PBE0-D3(BJ) run on gas-phase reaction SnCl2(OiPr)2 → SnCl(OiPr)2 + Cl finished: Sn-Cl distance to the leaving ligand in the reactant = 2.315 Å, total Wiberg-Mayer bond order to the leaving ligand = 0.80, relaxed force constant of the bond that breaks = 224 N/m, Bader charge on the leaving ligand in the reactant = -0.56 e, electronic dissociation energy to unrelaxed fragments = 372 kJ/mol
DFT-r2SCAN run on V_O with added H near the a-SiO2/a-InGaZnO4 interface (model 2), 5.7 Å into the amorphous SiO2 from interface 1 (remark: one site in one model; the passivant doesn't stay bonded at the defect; its depth differs with its charge; this method missed its lab check) finished: O-H bond length (charge state +3) = 0.975 Å, harmonic O-H stretch wavenumber (charge state +3) = 3500 cm-1, anharmonic O-H stretch wavenumber (charge state +3) = 3225 cm-1, harmonic O-D stretch wavenumber (charge state +3) = 2548 cm-1, anharmonic O-D stretch wavenumber (charge state +3) = 2403 cm-1
DFT-r2SCAN run on ordered Hf0.5Zr0.5O2 (Pc, No. 7), substitutional W on the Hf site (W_Hf), net spin 3 μB at charge -1 and 2 μB at charge -2 (remark: one charge is never the lowest (negative U); such values missed their lab check) finished: relaxation energy (charge -1, from the geometry of charge -2) = 1.18 eV, Huang Rhys factor (charge -1, from the geometry of charge -2) = 45, effective phonon energy (charge -1, along the -1/-2 configuration coordinate) = 22 meV, effective phonon energy (charge -2, along the -1/-2 configuration coordinate) = 22 meV
RPBE on rescaled r2SCAN geometries run on TiSi2 (Fddd, No. 70), freestanding [001]-oriented nanowire, 0.56 nm in diameter,, with a the shortest axis and c the longest, 15 atoms per repeat, as Ti5Si10 (remark: this method missed its lab check on elements' work functions; partly reconstructed from the ideal cut; counted from a Fermi level inside its gap) finished: work function = 4.11 eV